{"compound": "CsOsRhP2 (cesium osmium rhodium phosphide)", "space_group": "I-4m2", "system": "Os-189 Mossbauer data", "method": "DFT (r2SCAN)", "isomer shift against a source of ¹⁸⁹Ir (Os) [mm/s]": 0.19, "quadrupole coupling (Os) [mm/s]": 12.47, "field gradient Vzz (Os) [×10²¹ V/m²]": 17.5, "field gradient's asymmetry (Os)": 0.00}
{"compound": "Ba2CaBi2 intermetallic", "space_group": "Cmc2_1", "system": "negative charge carriers (e⁻)", "method": "HSE06+SOC", "highest power factor over relaxation time (with a coefficient of at least 100 microvolt per K, 300 K) [×10¹⁰ W/(m K² s)]": 3.1, "highest power factor over relaxation time (with a coefficient of at least 100 microvolt per K, 600 K) [×10¹⁰ W/(m K² s)]": 9.8, "highest power factor over relaxation time (with a coefficient of at least 100 microvolt per K, 900 K) [×10¹⁰ W/(m K² s)]": 21}
{"compound": "Zr2RuPt5 intermetallic", "space_group": "Pbam", "method": "DFT (r2SCAN)", "field gradient's asymmetry (Zr)": 0.58, "field gradient Vzz (Ru) [×10²¹ V/m²]": -3.44, "field gradient's asymmetry (Ru)": 0.01}
{"compound": "Ca5(AsO4)3F", "space_group": "P-1", "system": "holes in the valence band", "method": "r2SCAN+SOC", "remark": "The holes are so heavy that they may hop rather than move in bands, which the calculation assumes", "highest power factor over relaxation time (300 K) [×10¹⁰ W/(m K² s)]": 4.0, "highest power factor over relaxation time (600 K) [×10¹⁰ W/(m K² s)]": 5.2, "highest power factor over relaxation time (900 K) [×10¹⁰ W/(m K² s)]": 5.1}
{"compound": "MgCd4Te5 (magnesium cadmium telluride)", "space_group": "R3m", "method": "HSE06+SOC", "undoped conductivity over relaxation time (c, 900 K) [×10¹⁸ per Ω m s]": 0.00030}
{"compound": "rhombohedral CuRhO2(10-14)/tetragonal Ca4As2O(001) heterojunction", "method": "r2SCAN+rVV10 with HSE06 band edges", "remark": "this method missed its lab check", "conduction offset (film less substrate) [eV]": -0.15}
{"compound": "AgPdAuF6 (silver palladium gold fluoride)", "space_group": "P4_2nm", "method": "DFT (r2SCAN)", "field gradient Vzz (Ag) [×10²¹ V/m²]": 0.50, "field gradient's asymmetry (Ag)": 0.49, "field gradient Vzz (Au) [×10²¹ V/m²]": 2.32, "field gradient's asymmetry (Au)": 0.56, "quadrupole coupling size (Au) [MHz]": 30.7, "highest NQR line (Au) [MHz]": 16.1}
{"compound": "GdOI", "space_group": "P4/nmm", "method": "r2SCAN+SOC", "magnetic anisotropy constant [MJ/m³]": -0.16, "magnetic anisotropy energy [meV per magnetic atom]": -0.072}